Calculated properties

compound	case	theory	remark	result
rock-salt Al₀.₇₅Sc₀.₂₅N doped with 8.33 at.% Ga (cation basis)	fully relaxed, single Al₃₂Sc₁₂Ga₄N₄₈ SQS	r²SCAN+rVV10	-	effective CN of Al 5.9; mean bond distance of Al to its bonded neighbours 2.059 Å; effective CN of Sc 5.9; mean bond distance of Sc to its bonded neighbours 2.156 Å; effective CN of Ga 5.9; mean bond distance of Ga to its bonded neighbours 2.098 Å
rock-salt Al₀.₇₅Sc₀.₂₅N doped with 2.08 at.% La (cation basis)	fully relaxed, single Al₃₅Sc₁₂LaN₄₈ SQS	r²SCAN+rVV10	-	effective CN of Al 5.7; mean bond distance of Al to its bonded neighbours 2.058 Å; effective CN of Sc 5.8; mean bond distance of Sc to its bonded neighbours 2.164 Å; effective CN of La 5.8; mean bond distance of La to its bonded neighbours 2.309 Å
rock-salt Al₀.₇₅Sc₀.₂₅N doped with 12.5 at.% In (cation basis)	fully relaxed, single Al₃₀Sc₁₂In₆N₄₈ SQS	r²SCAN+rVV10	-	effective CN of Al 5.8; mean bond distance of Al to its bonded neighbours 2.071 Å; effective CN of Sc 5.9; mean bond distance of Sc to its bonded neighbours 2.179 Å; effective CN of In 5.9; mean bond distance of In to its bonded neighbours 2.217 Å
rock-salt AlN doped with 8.33 at.% Ga (cation basis)	fully relaxed, single Al₄₄Ga₄N₄₈ SQS	r²SCAN+rVV10	-	effective CN of Al 6.0; mean bond distance of Al to its bonded neighbours 2.022 Å; effective CN of Ga 6.0; mean bond distance of Ga to its bonded neighbours 2.061 Å; effective CN of N 6.0; mean bond distance of N to its bonded neighbours 2.025 Å
ZrO₂ (polar orthorhombic, No. 29) doped with Al and Ta on 6.25% and 6.25% of the cation sites respectively	(001) film, 0% biaxial strain, one Zr₂₈Al₂Ta₂O₆₄ SQS	r²SCAN+rVV10	-	effective CN of Al 5.7; mean bond distance of Al to its bonded neighbours 1.960 Å; effective CN of Zr 6.6; mean bond distance of Zr to its bonded neighbours 2.137 Å; effective CN of Ta 6.5; mean bond distance of Ta to its bonded neighbours 2.036 Å
rutile TiO₂ with 1 Ti replaced by Al and 1 by Ta in a supercell of 8 formula units	(101) epilayer commensurately strained on IrO₂, most stable atomic arrangement identified, sp. gr. P1	r²SCAN+rVV10	not checked against measurements; for one orientation of the dopants	effective coordination number (ECN) of aluminum 6; greatest distance of any Al atom from its ideal site 0.01 Å; average Ta–ligand bond length 1.971 Å; shortest Ta–X bond (X = any bonded atom) 1.957 Å; effective coordination number (ECN) of tantalum 6; greatest distance of any Ta atom from its ideal site 0.03 Å
aluminum-doped Hf₀.₅Zr₀.₅O₂, monoclinic P21/c polymorph, 12.5% cation-site substitution, 3.12% of O sites vacant as compensation	fully relaxed, single Hf₁₄Zr₁₄Al₄O₆₂ SQS	r²SCAN+rVV10	-	effective CN of Al 5.3; mean bond distance of Al to its bonded neighbours 1.914 Å; effective CN of Hf 6.5; mean bond distance of Hf to its bonded neighbours 2.111 Å; effective CN of Zr 6.5; mean bond distance of Zr to its bonded neighbours 2.129 Å
(Mg, Hf)-codoped w-Al₀.₆₇Sc₀.₃₃N with Mg on 2.08% and Hf on 2.08% of cation sites	fully relaxed, single Al₃₀Sc₁₆HfMgN₄₈ SQS	r²SCAN+rVV10	-	effective CN of Al 4.0; mean bond distance of Al to its bonded neighbours 1.907 Å; effective CN of Sc 4.0; mean bond distance of Sc to its bonded neighbours 2.076 Å; effective CN of Mg 4.0; mean bond distance of Mg to its bonded neighbours 2.060 Å
(Mg, Ti)-codoped w-AlN with Mg on 8.33% and Ti on 8.33% of cation sites	(0001) film, 0% biaxial strain, one Al₄₀Mg₄Ti₄N₄₈ SQS	r²SCAN+rVV10	-	effective CN of Al 4.0; mean bond distance of Al to its bonded neighbours 1.891 Å; effective CN of Mg 4.0; mean bond distance of Mg to its bonded neighbours 2.043 Å; effective CN of Ti 3.9; mean bond distance of Ti to its bonded neighbours 1.923 Å
(Al, Ta):ZrO₂, antipolar orthorhombic Pbca, Al/(all cations) = 6.25%, Ta/(all cations) = 6.25%	fully relaxed, single Zr₂₈Al₂Ta₂O₆₄ SQS	r²SCAN+rVV10	-	effective CN of Al 5.2; mean bond distance of Al to its bonded neighbours 1.965 Å; effective CN of Zr 6.8; mean bond distance of Zr to its bonded neighbours 2.145 Å; effective CN of Ta 6.7; mean bond distance of Ta to its bonded neighbours 2.046 Å
rs-Al₀.₆₇Sc₀.₃₃N with 8.33 cation% Mg and 8.33 cation% Ti	fully relaxed, single Al₂₄Sc₁₆Ti₄Mg₄N₄₈ SQS	r²SCAN+rVV10	-	effective CN of Al 5.8; mean bond distance of Al to its bonded neighbours 2.075 Å; effective CN of Sc 5.9; mean bond distance of Sc to its bonded neighbours 2.169 Å; effective CN of Mg 5.9; mean bond distance of Mg to its bonded neighbours 2.176 Å
wurtzite AlN with Y on 41.7% of the cation sites	stress-free, one quasi-random Al28Y20N48 cell	r²SCAN+rVV10	-	effective CN of Al 3.9; mean bond distance of Al to its bonded neighbours 1.929 Å; effective CN of Y 4.0; mean bond distance of Y to its bonded neighbours 2.233 Å; effective CN of N 3.4; mean bond distance of N to its bonded neighbours 1.995 Å
wurtzite AlN with Ca on 16.7% of the cation sites and V on 8.33% of the cation sites	stress-free, one quasi-random Al36Ca8V4N48 cell	r²SCAN+rVV10	-	effective CN of Al 3.9; mean bond distance of Al to its bonded neighbours 1.900 Å; effective CN of Ca 4.0; mean bond distance of Ca to its bonded neighbours 2.246 Å; effective CN of V 3.7; mean bond distance of V to its bonded neighbours 1.820 Å
AlN:Nd (25 cat%), layered hexagonal structure with the layers fixed flat	fully relaxed, single Al₃₆Nd₁₂N₄₈ SQS	r²SCAN+rVV10	-	effective CN of Al 4.0; mean bond distance of Al to its bonded neighbours 1.952 Å; effective CN of Nd 4.5; mean bond distance of Nd to its bonded neighbours 2.325 Å; effective CN of N 3.5; mean bond distance of N to its bonded neighbours 1.973 Å
zinc blende AlN with Ca on 33.3% of the cation sites and Ta on 16.7% of the cation sites	stress-free, one quasi-random Al24Ca16Ta8N48 cell	r²SCAN+rVV10	-	effective CN of Al 3.8; mean bond distance of Al to its bonded neighbours 1.911 Å; effective CN of Ta 3.9; mean bond distance of Ta to its bonded neighbours 1.951 Å; effective CN of Ca 3.9; mean bond distance of Ca to its bonded neighbours 2.317 Å
layered hexagonal (held flat) AlN with Sc on 16.7% of the cation sites	clamped to the wurtzite phase's (0001) plane at 0% biaxial strain, one quasi-random Al40Sc8N48 cell	r²SCAN+rVV10	-	effective CN of Al 3.5; mean bond distance of Al to its bonded neighbours 1.838 Å; effective CN of Sc 4.4; mean bond distance of Sc to its bonded neighbours 2.025 Å; effective CN of N 3.5; mean bond distance of N to its bonded neighbours 1.860 Å
zinc-blende-type AlN alloyed with Ga at a cation fraction of 33.3%	fully relaxed, single Al₃₂Ga₁₆N₄₈ SQS	r²SCAN+rVV10	-	effective CN of Al 4.0; mean bond distance of Al to its bonded neighbours 1.890 Å; effective CN of Ga 4.0; mean bond distance of Ga to its bonded neighbours 1.944 Å; effective CN of N 4.0; mean bond distance of N to its bonded neighbours 1.906 Å
monoclinic P21/c polymorph of HfO₂ doped with aluminum (6.25% of metal sites, each cation plane normal to the polar phase's b axis filled before the adjacent one is started) and compensated by oxygen vacancies (1.56% of oxygen sites)	supercell of Hf₃₀Al₂O₆₃, σ_ij = 0 for all components	r²SCAN+rVV10	-	effective CN of Al 4.7; mean bond distance of Al to its bonded neighbours 1.890 Å; effective CN of Hf 6.6; mean bond distance of Hf to its bonded neighbours 2.117 Å; effective CN of O 3.3; mean bond distance of O to its bonded neighbours 2.103 Å
(Sr, Si)-codoped w-AlN with Sr on 8.33% and Si on 8.33% of cation sites	fully relaxed, single Al₄₀Sr₄Si₄N₄₈ SQS	r²SCAN+rVV10	-	effective CN of Al 3.9; mean bond distance of Al to its bonded neighbours 1.897 Å; effective CN of Sr 4.1; mean bond distance of Sr to its bonded neighbours 2.345 Å; effective CN of Si 3.9; mean bond distance of Si to its bonded neighbours 1.789 Å
Al₀.₈₃Sc₀.₁₇N:Lu (8.33 cat%), layered hexagonal structure with the layers fixed flat	fully relaxed, single Al₃₆Sc₈Lu₄N₄₈ SQS	r²SCAN+rVV10	-	effective CN of Al 4.5; mean bond distance of Al to its bonded neighbours 1.971 Å; effective CN of Lu 4.9; mean bond distance of Lu to its bonded neighbours 2.167 Å; effective CN of Sc 4.8; mean bond distance of Sc to its bonded neighbours 2.104 Å
layered hexagonal (held flat) AlN with Be on 2.08% of the cation sites and O on 2.08% of the anion sites	stress-free, one quasi-random Al47BeN47O cell	r²SCAN+rVV10	-	effective CN of Al 4.7; mean bond distance of Al to its bonded neighbours 1.942 Å; effective CN of Be 2.9; mean bond distance of Be to its bonded neighbours 1.782 Å; effective CN of N 4.7; mean bond distance of N to its bonded neighbours 1.940 Å
rs-AlN with 4.17 cation% Mg and 4.17 cation% Si	fully relaxed, single Al₄₄Mg₂Si₂N₄₈ SQS	r²SCAN+rVV10	-	effective CN of Al 6.0; mean bond distance of Al to its bonded neighbours 2.017 Å; effective CN of Si 6.0; mean bond distance of Si to its bonded neighbours 1.937 Å; effective CN of Mg 6.0; mean bond distance of Mg to its bonded neighbours 2.099 Å
Ge-substituted Al₀.₇₅Sc₀.₂₅N in the zinc blende structure, 12.5% of cation sites, charge-balanced by empty cation sites (4.17% of cation sites)	fully relaxed, single Al₂₈Sc₁₂Ge₆N₄₈ SQS	r²SCAN+rVV10	-	effective CN of Al 3.9; mean bond distance of Al to its bonded neighbours 1.901 Å; effective CN of Sc 3.9; mean bond distance of Sc to its bonded neighbours 2.066 Å; effective CN of Ge 3.9; mean bond distance of Ge to its bonded neighbours 1.871 Å
wurtzite-structure AlN with 8.33% of its cation sites occupied by La	(0001) film, +1% biaxial strain, one Al₄₄La₄N₄₈ SQS	r²SCAN+rVV10	-	effective CN of Al 4.0; mean bond distance of Al to its bonded neighbours 1.913 Å; effective CN of La 4.1; mean bond distance of La to its bonded neighbours 2.327 Å; effective CN of N 3.7; mean bond distance of N to its bonded neighbours 1.917 Å